compound & symmetry & case & experimental value & functional & remark & result \\
\hline
trigonal Cd3Hg5S6Se2 & P3m1 & - & - & DFT-PBEsol & - & formation energy -0.35 eV per atom \\
tetragonal TaCuGa2 & P4/mmm & - & - & DFT-r2SCAN & - & volume 14.6 Å³ per atom \\
tetragonal TaZrCrRu & P4mm & - & - & r2SCAN+SOC & - & density of states within about 0.2 eV of the Fermi level 0.545 states/eV per atom; largest spin moment on one atom 1.330 μB; largest orbital moment on one atom, in size 0.021 μB \\
MoTa2W3 & P4/mmm & - & - & LDA (VWN) & - & density of states within about 0.2 eV of the Fermi level 0.423 states/eV per atom \\
tetragonal KLiMgTe2 & I-4m2 & - & - & DFT-HSE06 & - & calculated band gap 3.00 eV \\
cubic SnSi7C8 & F-43m & - & - & vdW-DF2 & - & volume 11.6 Å³ per atom \\
tetragonal LiBeAs & P4/nmm & - & - & HSE06@PBE & - & calculated band gap 1.64 eV \\
orthorhombic Zr4Pd4LiAg3 & Imm2 & - & - & DFT-PBEsol & - & density of states within about 0.4 eV of the Fermi level 0.521 states/eV per atom; highest zone-centre vibration of the computed cell 455.8 cm⁻¹ \\
YInGaAlN4 & Pm & - & - & HISS & - & mean electron effective mass 0.26 electron masses \\
MgSnTe2 & R-3m & at 1.5 GPa & - & DFT (LDA) & - & density of states within about 0.2 eV of the Fermi level 0.045 states/eV per atom \\
rock-salt SrO & Fm-3m & -2.4% uniaxial strain along [111], other dimensions held & unstrained SrO (Fm-3m): band gap 5.8 eV & M05 & - & calculated band gap 6.02 eV \\
monoclinic SnSi3 & Cm & +3% biaxial strain in the (001) plane, other dimensions held & - & SevenNet-0 (machine-learned potential) & - & energy relative to the unstrained cell 19.02 meV/atom; mean in-plane stress, positive in tension 4.026 GPa \\
MgSc2C2 & P-3m1 & - & - & DFT-PBEsol & - & density of states within about 0.2 eV of the Fermi level 0.060 states/eV per atom \\
monoclinic Fe2Pt3Mn & C2/m & - & - & DFT-r2SCAN & not the ground state & mean distance from the Mn site to its 12 nearest neighbours 2.741 Å \\
rhombohedral Ta2TiWC3 & R3m & - & - & DFT-HSE06 & - & calculated band gap 0.00 eV \\
Sn2GeSe6 & R-3 & - & - & r2SCAN+D3(BJ) & without LO-TO splitting & highest zone-center phonon frequency 267 cm⁻¹ \\